- MoNiSi [Pnma]: DFT (r2SCAN) plasma frequency 2.08 eV, rms Fermi velocity 1.94 ×10⁵ m/s, resistivity times mean free path 23.4 ×10⁻¹⁶ Ω m², lowest plasma frequency 1.62 eV, highest plasma frequency 2.37 eV, resistivity times mean free path along best axis 17.3 ×10⁻¹⁶ Ω m²
- HfN₄Np₂U [No. 10]: DFT (r2SCAN) plasma frequency 1.85 eV, rms Fermi velocity 2.01 ×10⁵ m/s, resistivity times mean free path 30.7 ×10⁻¹⁶ Ω m², lowest plasma frequency 1.64 eV, highest plasma frequency 2.13 eV, resistivity times mean free path along best axis 25.1 ×10⁻¹⁶ Ω m²
- Ir₄Sn₄Sr₃ [No. 217]: DFT (r2SCAN) plasma frequency 2.08 eV, rms Fermi velocity 2.28 ×10⁵ m/s, resistivity times mean free path 30.9 ×10⁻¹⁶ Ω m²
- IrTi₂V [No. 40]: DFT (r2SCAN) plasma frequency 2.49 eV, rms Fermi velocity 1.98 ×10⁵ m/s, resistivity times mean free path 17.9 ×10⁻¹⁶ Ω m², lowest plasma frequency 2.26 eV, highest plasma frequency 2.79 eV, resistivity times mean free path along best axis 15.1 ×10⁻¹⁶ Ω m²
- Ag₃Ca₂Y [No. 123]: DFT (r2SCAN) plasma frequency 4.88 eV, rms Fermi velocity 5.57 ×10⁵ m/s, resistivity times mean free path 12.5 ×10⁻¹⁶ Ω m², lowest plasma frequency 3.98 eV, highest plasma frequency 5.28 eV, resistivity times mean free path along best axis 11.4 ×10⁻¹⁶ Ω m²
- CaAg2Ge2 [P4/nmm]: DFT (r2SCAN) plasma frequency 5.03 eV, rms Fermi velocity 7.31 ×10⁵ m/s, resistivity times mean free path 14.9 ×10⁻¹⁶ Ω m², lowest plasma frequency 4.40 eV, highest plasma frequency 5.32 eV, resistivity times mean free path along best axis 13.2 ×10⁻¹⁶ Ω m²
- Pa2NHSe2 [Ibam]: DFT (r2SCAN) plasma frequency 1.03 eV, rms Fermi velocity 1.71 ×10⁵ m/s, resistivity times mean free path 85.3 ×10⁻¹⁶ Ω m², lowest plasma frequency 0.22 eV, highest plasma frequency 1.31 eV, resistivity times mean free path along best axis 50.3 ×10⁻¹⁶ Ω m²
- AuRhTa₆ [No. 200]: DFT (r2SCAN) plasma frequency 3.18 eV, rms Fermi velocity 3.01 ×10⁵ m/s, resistivity times mean free path 17.1 ×10⁻¹⁶ Ω m²
- Sc2MgIn [Cmcm]: DFT (r2SCAN) plasma frequency 2.24 eV, rms Fermi velocity 2.69 ×10⁵ m/s, resistivity times mean free path 30.0 ×10⁻¹⁶ Ω m², lowest plasma frequency 2.17 eV, highest plasma frequency 2.35 eV, resistivity times mean free path along best axis 27.0 ×10⁻¹⁶ Ω m²
- B₂PdPt₃ [No. 6]: DFT (r2SCAN) plasma frequency 5.60 eV, rms Fermi velocity 8.58 ×10⁵ m/s, resistivity times mean free path 13.6 ×10⁻¹⁶ Ω m², lowest plasma frequency 4.58 eV, highest plasma frequency 6.51 eV, resistivity times mean free path along best axis 9.94 ×10⁻¹⁶ Ω m²
- Nb₆NiSn₂ [No. 189]: DFT (r2SCAN) plasma frequency 2.46 eV, rms Fermi velocity 2.71 ×10⁵ m/s, resistivity times mean free path 23.5 ×10⁻¹⁶ Ω m², lowest plasma frequency 1.83 eV, highest plasma frequency 3.39 eV, resistivity times mean free path along best axis 12.9 ×10⁻¹⁶ Ω m²
- Cu6Ag [Immm]: DFT (r2SCAN) plasma frequency 8.46 eV, rms Fermi velocity 10.9 ×10⁵ m/s, resistivity times mean free path 7.66 ×10⁻¹⁶ Ω m², lowest plasma frequency 8.27 eV, highest plasma frequency 8.73 eV, resistivity times mean free path along best axis 7.33 ×10⁻¹⁶ Ω m²
- Mg8Pd2Cu [C2/m]: DFT (r2SCAN) plasma frequency 6.21 eV, rms Fermi velocity 9.04 ×10⁵ m/s, resistivity times mean free path 12.1 ×10⁻¹⁶ Ω m², lowest plasma frequency 5.49 eV, highest plasma frequency 6.55 eV, resistivity times mean free path along best axis 11.0 ×10⁻¹⁶ Ω m²
- Ca₂GaGe₃Ir₄ [No. 115]: DFT (r2SCAN) plasma frequency 3.98 eV, rms Fermi velocity 5.30 ×10⁵ m/s, resistivity times mean free path 17.2 ×10⁻¹⁶ Ω m², lowest plasma frequency 2.86 eV, highest plasma frequency 4.44 eV, resistivity times mean free path along best axis 14.0 ×10⁻¹⁶ Ω m²
- Ag₂BaInZn [No. 44]: DFT (r2SCAN) plasma frequency 4.81 eV, rms Fermi velocity 6.92 ×10⁵ m/s, resistivity times mean free path 15.8 ×10⁻¹⁶ Ω m², lowest plasma frequency 3.70 eV, highest plasma frequency 5.53 eV, resistivity times mean free path along best axis 12.1 ×10⁻¹⁶ Ω m²
- Sr2AuSn3 [Fmmm]: DFT (r2SCAN) plasma frequency 2.05 eV, rms Fermi velocity 4.58 ×10⁵ m/s, resistivity times mean free path 57.9 ×10⁻¹⁶ Ω m², lowest plasma frequency 1.39 eV, highest plasma frequency 2.37 eV, resistivity times mean free path along best axis 44.4 ×10⁻¹⁶ Ω m²
- Ga₂MgSc [No. 123]: DFT (r2SCAN) plasma frequency 5.51 eV, rms Fermi velocity 8.72 ×10⁵ m/s, resistivity times mean free path 14.7 ×10⁻¹⁶ Ω m², lowest plasma frequency 5.46 eV, highest plasma frequency 5.61 eV, resistivity times mean free path along best axis 13.6 ×10⁻¹⁶ Ω m²
- Al₉LaPt₂ [No. 141]: DFT (r2SCAN) plasma frequency 3.37 eV, rms Fermi velocity 5.28 ×10⁵ m/s, resistivity times mean free path 25.2 ×10⁻¹⁶ Ω m², lowest plasma frequency 2.44 eV, highest plasma frequency 4.70 eV, resistivity times mean free path along best axis 14.3 ×10⁻¹⁶ Ω m²
- beta-Ir₂NdSi₂: DFT (r2SCAN) plasma frequency 4.07 eV, rms Fermi velocity 4.77 ×10⁵ m/s, resistivity times mean free path 15.4 ×10⁻¹⁶ Ω m², lowest plasma frequency 2.32 eV, highest plasma frequency 4.71 eV, resistivity times mean free path along best axis 12.1 ×10⁻¹⁶ Ω m²
- CuHf [No. 129]: DFT (r2SCAN) plasma frequency 4.87 eV, rms Fermi velocity 5.23 ×10⁵ m/s, resistivity times mean free path 11.4 ×10⁻¹⁶ Ω m², lowest plasma frequency 3.77 eV, highest plasma frequency 5.34 eV, resistivity times mean free path along best axis 9.56 ×10⁻¹⁶ Ω m²
- Au₅Y [No. 189]: DFT (r2SCAN) plasma frequency 5.71 eV, rms Fermi velocity 6.87 ×10⁵ m/s, resistivity times mean free path 13.0 ×10⁻¹⁶ Ω m², lowest plasma frequency 5.10 eV, highest plasma frequency 6.77 eV, resistivity times mean free path along best axis 10.2 ×10⁻¹⁶ Ω m²
- MgYZn [No. 194]: DFT (r2SCAN) plasma frequency 4.44 eV, rms Fermi velocity 5.48 ×10⁵ m/s, resistivity times mean free path 14.4 ×10⁻¹⁶ Ω m², lowest plasma frequency 4.17 eV, highest plasma frequency 4.94 eV, resistivity times mean free path along best axis 12.1 ×10⁻¹⁶ Ω m²
- Sr2Zn3Al [Fmmm]: DFT (r2SCAN) plasma frequency 4.57 eV, rms Fermi velocity 5.72 ×10⁵ m/s, resistivity times mean free path 14.7 ×10⁻¹⁶ Ω m², lowest plasma frequency 3.31 eV, highest plasma frequency 5.10 eV, resistivity times mean free path along best axis 12.1 ×10⁻¹⁶ Ω m²
- Au₃Ba₂GaSn₄ [No. 115]: DFT (r2SCAN) plasma frequency 4.12 eV, rms Fermi velocity 6.43 ×10⁵ m/s, resistivity times mean free path 20.1 ×10⁻¹⁶ Ω m², lowest plasma frequency 2.54 eV, highest plasma frequency 4.71 eV, resistivity times mean free path along best axis 15.6 ×10⁻¹⁶ Ω m²